When the gas-phase reaction Ru(MeCp)(dmpd) → Ru(dmpd) + MeCp (dmpd: 2,4-dimethylpentadienyl) is calculated with r2SCAN-D4//PBE0-D3(BJ) (remark: not checked against measurements), the bond dissociation enthalpy at 298 K is 499.9 kJ/mol.
We ran PBE0-D3(BJ) on the gas-phase reaction RhCl2 → RhCl + Cl (remark: not checked against measurements; spin-orbit coupling is treated only roughly) and found that its bond dissociation enthalpy at 298 K is 316.5 kJ/mol and its reaction entropy at 298 K and 1 bar is 123 J/(mol K).